{"compound": "MnRhAl2", "space_group": "P4/mmm", "system": "(1 0 2) surface plane", "method": "RPA, on RPBE's structures", "RPA adsorption energy of H [eV]": -0.41}
{"compound": "pyrite-type palladium diselenide", "system": "(1 0 0) surface plane", "method": "RPA, on RPBE's structures", "RPA adsorption energy of H [eV]": 0.47}
{"compound": "D022 tantalum trialuminide", "space_group": "I4/mmm", "system": "(1 1 2) surface plane, sites: 1", "method": "RPA, on RPBE's structures", "RPA adsorption energy of H [eV]": -0.55}
{"compound": "InAl2Sb3", "space_group": "Cc", "system": "(0 1 0) surface plane, sites: 1", "method": "the study of adsorption in the RPA (on RPBE's orbitals and r2SCAN's structures)", "RPA adsorption energy of H [eV]": 0.54}
{"compound": "MnPd3Ge2", "space_group": "P-62m", "system": "(0001) surface plane, sites: 1", "method": "RPA, on RPBE's structures", "RPA adsorption energy of H [eV]": 0.12}
{"compound": "Tb2RuGe2", "space_group": "C2/m", "system": "(0 0 1) surface plane", "method": "RPA, on RPBE's structures", "RPA adsorption energy of H [eV]": -0.37}
{"compound": "rock-salt TiC", "space_group": "Fm-3m", "system": "(100) surface, sites: 1", "method": "RPA, on RPBE's structures", "RPA adsorption energy of H [eV]": -0.37}
{"compound": "NiIn2", "space_group": "I4/mmm", "system": "(1 1 2) surface plane", "method": "RPA, on RPBE's structures", "RPA adsorption energy of H [eV]": -0.43, "RPA adsorption energy of CO [eV]": -1.32, "adsorption energy difference (H minus CO) in the random phase approximation [eV]": 0.90}
{"compound": "FeSi-type PtAl", "system": "(1 0 0) surface plane, sites: 1", "method": "RPA, on RPBE's structures", "RPA adsorption energy of H [eV]": -0.15}
{"compound": "Heusler Co2TiAl", "system": "(1 1 0) surface plane, sites: 1", "method": "RPA, on RPBE's structures", "RPA adsorption energy of H [eV]": -0.87}
{"compound": "Ca3Pd3In", "space_group": "Cmcm", "system": "(0 0 1) surface plane", "method": "RPA, on RPBE's structures", "RPA adsorption energy of H [eV]": -0.56}
{"compound": "Pd7Ag", "space_group": "Fm-3m", "system": "(1 1 1) surface plane", "method": "RPA, on RPBE's structures", "RPA adsorption energy of H [eV]": -0.56, "RPA adsorption energy of CO [eV]": -1.52, "adsorption energy difference (H minus CO) in the random phase approximation [eV]": 0.96}
{"compound": "AlB2-type niobium diboride", "system": "(10-11) surface plane, sites: 1", "method": "RPA, on RPBE's structures", "RPA adsorption energy of H [eV]": -0.25}
{"compound": "KPtAs", "space_group": "P213", "system": "(1 0 0) surface plane", "method": "RPA, on RPBE's structures", "RPA adsorption energy of H [eV]": -0.21, "RPA adsorption energy of CO [eV]": -0.99, "adsorption energy difference (H minus CO) in the random phase approximation [eV]": 0.78}
{"compound": "Ti4C3N", "space_group": "R-3m", "system": "(0001) surface, sites: 1", "method": "RPA, on RPBE's structures", "RPA adsorption energy of H [eV]": -0.78}
{"compound": "V2GaC", "space_group": "P63/mmc", "system": "(0001) surface plane, sites: 1", "method": "RPA, on RPBE's structures", "RPA adsorption energy of H [eV]": -1.06, "RPA adsorption energy of OH [eV]": -2.11, "adsorption energy difference (H minus OH) in the random phase approximation [eV]": 1.05}
{"compound": "rock-salt ScBi", "space_group": "Fm-3m", "system": "(100) surface, sites: 1", "method": "RPA, on RPBE's structures", "RPA adsorption energy of H [eV]": 0.69, "RPA adsorption energy of S [eV]": -1.09, "adsorption energy difference (H minus S) in the random phase approximation [eV]": 1.78}
{"compound": "stannite Cu2HgGeTe4", "space_group": "I-42m", "system": "(001) surface, sites: 1", "method": "RPA, on RPBE's structures", "RPA adsorption energy of H [eV]": 1.40}
{"compound": "Ca3YPd4", "space_group": "P4/mmm", "system": "(0 0 1) surface plane", "method": "RPA, on RPBE's structures", "RPA adsorption energy of H [eV]": -0.35, "RPA adsorption energy of CO [eV]": -0.89, "adsorption energy difference (H minus CO) in the random phase approximation [eV]": 0.54}
{"compound": "CaPd2As2", "space_group": "I4/mmm", "system": "(1 1 6) surface plane", "method": "RPA, on RPBE's structures", "RPA adsorption energy of H [eV]": 0.25}
{"compound": "MnCo7", "space_group": "Fm-3m", "system": "(1 1 1) surface plane, sites: 1", "method": "RPA, on RPBE's structures", "RPA adsorption energy of H [eV]": -0.30, "RPA adsorption energy of N [eV]": 0.49, "adsorption energy difference (H minus N) in the random phase approximation [eV]": -0.79}
{"compound": "SrYPd2", "space_group": "P4/mmm", "system": "(001) surface", "method": "RPA, on RPBE's structures", "RPA adsorption energy of H [eV]": -0.24, "RPA adsorption energy of CO [eV]": -0.48, "adsorption energy difference (H minus CO) in the random phase approximation [eV]": 0.24}
{"compound": "Sr3Pd3In", "space_group": "Cmcm", "system": "(0 0 1) surface plane", "method": "RPA, on RPBE's structures", "RPA adsorption energy of H [eV]": -0.61}
{"compound": "MgAgAl", "space_group": "Amm2", "system": "(1 0 0) surface plane, sites: 1", "method": "RPA, on RPBE's structures", "RPA adsorption energy of H [eV]": 0.01, "RPA adsorption energy of CO [eV]": -0.05, "adsorption energy difference (H minus CO) in the random phase approximation [eV]": 0.07}
{"compound": "BaPd2GeAs", "space_group": "I4/mmm", "system": "(001) surface", "method": "RPA, on RPBE's structures", "RPA adsorption energy of H [eV]": 0.01}
{"compound": "MoGe", "space_group": "P213", "system": "(100) surface, sites: 1", "method": "RPA, on RPBE's structures", "RPA adsorption energy of H [eV]": -0.26}
{"compound": "LaTaSi3", "space_group": "P63/mmc", "system": "(10-10) surface, sites: 1", "method": "RPA, on RPBE's structures", "RPA adsorption energy of H [eV]": -0.37, "RPA adsorption energy of S [eV]": -1.81, "adsorption energy difference (H minus S) in the random phase approximation [eV]": 1.44}
{"compound": "UNiRu2", "space_group": "P4/mmm", "system": "(112) surface", "method": "RPA, on RPBE's structures", "RPA adsorption energy of H [eV]": -0.23}
{"compound": "Cu3Au-type Ni3Pt", "system": "(1 1 1) surface plane", "method": "RPA, on RPBE's structures", "RPA adsorption energy of H [eV]": -0.45}
{"compound": "TiZn2Ge", "space_group": "P4/mmm", "system": "(1 1 1) surface plane, sites: 1", "method": "RPA, on RPBE's structures", "RPA adsorption energy of H [eV]": -0.50, "RPA adsorption energy of N [eV]": -0.68, "adsorption energy difference (H minus N) in the random phase approximation [eV]": 0.18}
{"compound": "NaCl-type hafnium carbide", "system": "(1 0 0) surface plane, sites: 1", "method": "the study of adsorption in the RPA (on RPBE's orbitals and r2SCAN's structures)", "RPA adsorption energy of H [eV]": -0.39, "RPA adsorption energy of CH3 [eV]": 0.45, "adsorption energy difference (H minus CH3) in the random phase approximation [eV]": -0.85}
{"compound": "half-Heusler ZrRuSb", "system": "(1 1 1) surface plane, sites: 1", "method": "RPA, on RPBE's structures", "RPA adsorption energy of H [eV]": -0.95}